## N dangling bond (backed by two Si) near the interface of nitrided SiO2 on Si0.75Ge0.25(110) strained to Si, 0.3 Å into the amorphous SiO2 from interface 2, total charge 0, reaction: N• + H2 → N-H + H
RPBE + transition-state theory with a kT/h prefactor results
remark: one path at one site in one model; the released atom ends up bonded, not free; not checked against measurements
log10 of the reverse-reaction rate per second with zero-point vibrational energy correction, 125 °C: -5.6
log10 of the reverse-reaction rate per second with zero-point vibrational energy correction, 400 °C: 2.2

## Si2N2O (Cmc21), F on O's site next to a vacancy of Si, charge -1, spin 1, about C1 symmetry, nucleus: Si with 1 O at 1.62 Å and 3 N at 1.69 to 1.74 Å, 3.41 Å from the atom with the most spin
PBEsol on HSE06 geometries results
spin density integrated over the atom's Voronoi cell: 0.004 electrons

## gas-phase reaction SeH(NH2) → Se + NH3
PBE0-D3(BJ) results
transition-state imaginary wavenumber (magnitude): 1578 cm⁻¹
d(Se-H) of the breaking bond in the transition state: 1.577 Å
d(Se-N) of the breaking bond in the transition state: 2.003 Å
length of the incipient N-H bond at the first-order saddle point: 1.383 Å

## a-Si3N4 with 4.3 NH2 sites and 4.3 NH sites per nm² of surface, Br atom (in Br3Hf; bonded to Hf) of reacted HfBr4 (split into Br3Hf (on N) and Br (on Si)), adsorbed at an areal density of 0.86/nm²
r2SCAN+rVV10 results
remark: one small patch, and a learned potential made the glass; the surface is metastable, as it has a lower form; other products may be lower
d(Br–Hf): 2.54 Å
height above the topmost non-hydrogen atom of the adsorbate-free surface: 2.3 Å

## adsorbed Al(CH3) on the Al-terminated γ-TiAl(110) surface
rev-vdW-DF2 results
remark: this method missed its lab check
reaction energy of formation from solid aluminum, gaseous CH4 and gaseous H2: -0.28 eV

## dimerized Si(100) (2×1) with a monolayer of F, one on each dimer atom, N atom (bonded to 2 C, and to Si of the surface) of intact adsorbed pyridine, adsorbed at an areal density of 0.85/nm²
PBEsol ΔSCF on r2SCAN+rVV10 geometries results
remark: not checked against measurements; at best metastable, as a reacted form is lower; less sure, as electrons probably drifted into a level that the hole pulls down
core-level N 1s binding-energy shift (relative to N bonded to 2 C in gaseous pyridine): 2.02 eV

## Na-substituted SrTiO3 perovskite (2 Na replacing Sr, 1 O vacancy, 4-f.u. cell), most stable configuration found, fully relaxed, monoclinic Cm, pseudocubic a ≤ b ≤ c
DFT (PBEsol) results
remark: the same calculation in r2SCAN+rVV10 missed its lab check; omits the quantum motion that keeps real SrTiO3 non-polar
ω_soft (E ∥ a): 117 cm⁻¹
frequency of the b-polarised soft phonon: 185 cm⁻¹
soft-mode frequency along the c axis: 112 cm⁻¹
fraction of the a-axis ionic permittivity due to the soft mode: 0.18
soft-mode fraction of the ionic dielectric constant along b: 0.17
relative weight of the soft mode in the phonon part of the permittivity (E ∥ c): 0.13

## gas-phase reaction VF4 + NH3 → VF3(NH2) + HF
CCSD(T)//PBE0-D3(BJ) results
remark: not checked against measurements
enthalpy of reaction at 298 K: 30.2 kJ/mol

## adatom of H on the S face on free-standing monolayer MoSSe (Janus 2H)
HSE06 hybrid DFT results
remark: such sites, shapes and spins missed their lab check
spin magnetic moment per supercell, charge state +1: 0.0 Bohr magnetons
H–S bond length to the nearest neighbor (q = +1): 1.35 Å
vertical distance of H above the outermost atomic plane, charge +1: 1.26 Å
Bader charge of the H atom in charge state +1: 0.10 e
spin magnetic moment per supercell, charge state 0: 1 Bohr magnetons
H–S bond length to the nearest neighbor (q = 0): 1.38 Å

## Si0.5Ge0.5(100)-(2×1) slab with every dimer atom bonded to a single H, etch step (*Ge)(*GeH)(*Si)SiF + HF(g) → (*Ge)(*Si)SiF2 + *GeH2 (HF breaking the Si-Ge dimer bond), site with one Si atom initially bonded to one F (1.61 Å), one Si (2.36 Å) and two Ge (2.39, 2.45 Å), 1.22 nm² surface cell
r2SCAN+rVV10 results
remark: not checked against measurements; one random arrangement of the alloy
initial-state adsorption energy E_ads (negative values indicate binding): -0.39 eV
reaction energy from the separated reactants to the product: -1.53 eV

## an O vacancy near the interface of orthorhombic Hf0.5Zr0.5O2(100) on amorphous SiO2, 3.3 Å into the amorphous SiO2 from interface 2, at a site bonded to 2 Si
HSE06 hybrid DFT results
remark: one site in one model; a metastable level; this method missed its lab check
(+2/+1) charge transition level above the VBM of orthorhombic Hf0.5Zr0.5O2: 2.19 eV
transition level below conduction band of orthorhombic Hf0.5Zr0.5O2 (+2/+1): 3.38 eV
thermodynamic charge-state transition energy (+2/+1) measured from the valence band top of amorphous SiO2: 2.72 eV
(+2/+1) charge transition level below the CBM of amorphous SiO2: 4.75 eV
(+1/0) charge transition level above the VBM of orthorhombic Hf0.5Zr0.5O2: 0.80 eV
transition level below conduction band of orthorhombic Hf0.5Zr0.5O2 (+1/0): 4.77 eV

## CH3CH(C)NCHCNCCH2* + O* → CH3CH(C)NCHCNCCH* + OH* on Ni(111)
harmonic transition-state theory on rev-vdW-DF2 results
remark: this method missed its lab check on barriers
200 °C forward rate constant per site at unit coverages, log10(k/s⁻¹): 4.9
300 °C forward rate constant per site at unit coverages, log10(k/s⁻¹): 6.4
400 °C forward rate constant per site at unit coverages, log10(k/s⁻¹): 7.5
log10(k_rev/s⁻¹) at 300 °C, per site at unit coverages: 6.8

## substitutional C on the N site (C_N) in freestanding monolayer h-BN
dielectric-dependent range-separated hybrid r2SCAN results
remark: such values missed their lab check
E(0/+1) - E_VBM: 0.36 eV
CTL (+1/0) w.r.t. vacuum: -7.48 eV
E(-1/0) - E_VBM: 4.33 eV
CTL (0/-1) w.r.t. vacuum: -3.51 eV

## two-atom system of uncharged Sc and Sn in free space, lowest-lying state found, classical elastic scattering, repulsive part of the interaction, vs. relative kinetic energy
scalar-relativistic r2SCAN results
remark: not checked against measurements
σm at 100 eV: 4.64 Å²
σm at 300 eV: 2.76 Å²
σm at 1000 eV: 1.43 Å²
σm at 3000 eV: 0.722 Å²

## a-InGaZnO4 (cooling rate 270 K/ps), H on metal at interstitial H (charge -1)
HSE06 on r2SCAN geometries results
remark: such values missed their lab check, which had only other elements; a learned potential made the glass; some sites aren't minima in HSE06; some sites include a lasting rearrangement of the glass; most sites probably have a lower form
size of the quadrupole coupling C_Q of ²H (mean over the 3 sites where it's bonded to 2 Zn): 0.052 MHz

## the gas-phase reaction ZnCl2(NH2Me) → ZnCl2 + MeNH2
a collision-limit estimate on PBE0-D3(BJ) results
remark: not checked against measurements
common logarithm of an upper bound on the high-pressure-limit rate constant in s⁻¹ at 200 °C: 5.9
common logarithm of an upper bound on the high-pressure-limit rate constant in s⁻¹ at 300 °C: 7.7
common logarithm of an upper bound on the high-pressure-limit rate constant in s⁻¹ at 400 °C: 9.0

## Gd,Si-codoped m-ZrO2 (P21/c), 6.25% Gd and 3.12% Si per cation site, compensating V_O on 1.56% of O sites, zero stress, one Zr29Gd2SiO63 special quasirandom structure (SQS)
DFT (PBEsol) results
⟨ε^S⟩, static relative permittivity: 20.5
minimum principal value of the static relative permittivity tensor at fixed strain: 17.5
intermediate principal static κ at fixed strain: 20.5
largest eigenvalue of the static dielectric tensor at fixed strain: 23.4

## ScAl7N8 (Cm), Ta on Sc's site, an ordered alloy
HSE06 hybrid DFT results
nearest-neighbor Ta-N distance (charge state -1): 1.93 Å
Ta displacement from the ideal lattice site, charge state -1: 0.30 Å

## layered hexagonal (held flat) AlN with Sc on 50% of the cation sites, with the dopants filling adjacent basal planes in turn, stress-free, Al24Sc24N48 cell
HSE06 on r2SCAN+rVV10 geometries results
remark: not checked against measurements
energy relative to the wurtzite-type (B4) structure: -31.9 meV per formula unit

## NiAl (Pm-3m), interstitial Al, Al-Al dumbbell on Al's site, oriented about ⟨01-1⟩
r2SCAN + dilute-defect thermodynamics results
remark: not checked against measurements
E_f^eff (300 °C, stoichiometric): 5.94 eV
effective formation energy at 300 °C with 0.2 at.% excess Al: 5.25 eV
effective formation energy at 300 °C with 0.2 at.% excess Ni: 6.28 eV

## CoWP (Pnma), r2SCAN cell and atomic positions, with c > a > b
LAK results
specific Sharvin conductance, (001) plane: 0.325 ×10¹⁵ S/m²
specific Sharvin conductance, (100) plane: 0.198 ×10¹⁵ S/m²
specific Sharvin conductance, (010) plane: 0.438 ×10¹⁵ S/m²
specific Sharvin conductance, (110) plane: 0.380 ×10¹⁵ S/m²
specific Sharvin conductance, (101) plane: 0.280 ×10¹⁵ S/m²
specific Sharvin conductance, (011) plane: 0.410 ×10¹⁵ S/m²

## electron-impact ion-pair formation of W⁺ and Cl⁻ from gas-phase WCl
PBE0-D3(BJ)//ωB97X-D3(BJ) results
remark: not checked against measurements; includes a large, rough spin-orbit shift
reaction threshold energy from thermochemistry at 0 K: 8.48 eV

## bare (0001)-oriented ruthenium surface, ordered monolayer of the thiol C10H5F17S (R-SH → RS* + ½ H2, R = 1H,1H,2H,2H-perfluorodecyl), 3.17 molecules/nm², 2 per cell
rev-vdW-DF2 results
remark: this kind of calculation missed its lab check; such changes were mostly too negative
work function change upon coating: -0.40 eV

## B/Y co-doped zinc-blende AlN (12.5% B and 12.5% Y, as fractions of cation sites), zero stress, one Al36B6Y6N48 special quasirandom structure (SQS)
r2SCAN+rVV10 results
remark: not checked against measurements
lattice parameter a: 4.408 Å

## amorphous In-Ga-Zn-O (In:Ga:Zn = 1:3:2), In atom (bonded to 5 O; 3.14 Å from the defect) at interstitial H (charge -1; as a hydroxyl; nearest metals Ga at 2.4 Å, Zn at 2.7 Å, Ga at 2.9 Å, In at 3.1 Å and In at 3.2 Å)
LAK on r2SCAN geometries results
remark: such values missed their lab check, which had only other elements; a learned potential made the glass; metals trap two of the electrons, and in HSE06 such forms are almost never as stable as charge +1; includes a lasting rearrangement of the glass
¹¹⁵In quadrupolar coupling constant C_Q: -283 MHz

## a-SiO2 (4.1 OH/nm²), band of the symmetric C-H stretch of CH2 bonded to C and N (one mode per cell) at the reacting site after the step O-H* + O-Hf(NEtMe)3* → (O)2Hf(NEtMe)2* + HNEtMe (earlier: Hf(NEtMe)4 binds at O-H and loses NEtMe as HNEtMe), slab model with a cell area of 1.5 nm²
DFT (PBEsol) results
remark: one small patch, and a learned potential made the glass; the product may have lower forms
⟨d⟩ of the stretching bonds: 1.111 Å

## AlMe3 adsorbed on amorphous HfO2 with 6.7 OH per nm², coverage 0.84 × 10¹⁴ cm⁻², molecular state
r2SCAN+rVV10 results
remark: not checked against measurements; one small patch, and a learned potential made the glass; a bond of the surface opens
adsorption energy referenced to half a gas-phase Al2Me6 dimer: -1.16 eV

## amorphous SiC:H with a hydrogen content of 42 at.% (simulation cell Si40C44H60), one CO2 molecule, at one cell's bottleneck, in a ring of 9 Si and 9 C atoms, centred 1.19 Å from the nearest atom of the undisturbed glass, closest contact C to H 1.90 Å, at the transition state
r2SCAN+rVV10 results
remark: the glass is a bond-switching model; for the intact gas, which may also react with the glass
guest harm. vib. freq. (highest, glass fixed): 2390 cm⁻¹
2nd highest harmonic frequency from the guest-only partial Hessian: 1330 cm⁻¹
3rd highest harmonic normal-mode frequency of the gas species with the glass network fixed: 580 cm⁻¹
4th highest harmonic frequency from the guest-only partial Hessian: 530 cm⁻¹
5th highest harmonic frequency from the guest-only partial Hessian: 300 cm⁻¹
6th highest harmonic frequency from the guest-only partial Hessian: 280 cm⁻¹

## 5-layer stack of MoS2 in AbA BcB CbC BcB CaC stacking, stacking sequence read from the bottom up, capital letters denote anions
r2SCAN+rVV10 results
remark: not checked against measurements
mean electrostatic potential at the atomic positions in layer 2 referenced to that in layer 1 (bottom layer counted first): -47.4 mV
sheet density of electrons donated by layer 1 to layer 2 above: 1.70 ×10¹² cm⁻²
mean electrostatic potential at the atomic positions in layer 3 referenced to that in layer 2 (bottom layer counted first): -0.9 mV
sheet density of electrons donated by layer 2 to layer 3 above: -0.02 ×10¹² cm⁻²
mean electrostatic potential at the atomic positions in layer 4 referenced to that in layer 3 (bottom layer counted first): 0.0 mV
sheet density of electrons donated by layer 3 to layer 4 above: -0.03 ×10¹² cm⁻²

## amorphous In-Ga-Zn-O (In:Ga:Zn = 1:1:2), 13 O atoms (those within 4 Å of the defect) at an O vacancy (charge 0; the missing O was bonded to 1 In and 2 Zn; nearest metals In at 1.8 Å, Zn at 1.8 Å, Zn at 2.2 Å, Zn at 2.8 Å and In at 3.4 Å)
r2SCAN meta-GGA results
remark: not checked against measurements; a learned potential made the glass
initial-state ⟨EB(defect) − EB(no defect)⟩ for the O 1s level of the same atoms: -0.11 eV

## Ta-doped Σ11 (113)[1-10] symmetric tilt grain boundary in bcc Mo, segregation site: most compressed Mo, boundary area per solute atom = 0.99 nm²
r2SCAN meta-GGA results
remark: this method missed its lab check
solute segregation energy, referenced to a substitutional site in bulk Mo (negative values favour segregation): 0.46 eV

## amorphous In-Ga-Zn oxide (In:Ga:Zn = 1:2:1), Ga atom (neighbours O at 1.84, 1.89, 1.94, 2.04 and 2.04 Å; nearest metal Zn at 2.83 Å; 4.02 Å from the defect) at an O vacancy holding one H (charge 0; as H on metal; the missing O was bonded to 2 Ga and 1 Zn; nearest metals Ga at 1.6 Å, Zn at 2.1 Å, Ga at 2.3 Å, Ga at 3.1 Å and Zn at 3.1 Å)
r2SCAN meta-GGA results
remark: not checked against measurements; a learned potential made the glass; this method's Ga and In couplings were 30 to 70% too small in two measured radicals; the isotropic part lacks core polarization; this form is never the stable one in HSE06
⁶⁹Ga Fermi-contact hyperfine constant: 27.1 MHz
⁶⁹Ga principal hyperfine coupling (smallest in magnitude): 24.9 MHz
⁶⁹Ga hyperfine coupling Ayy (intermediate-magnitude principal value): 25.5 MHz
principal value of A(⁶⁹Ga) with the largest magnitude: 31.0 MHz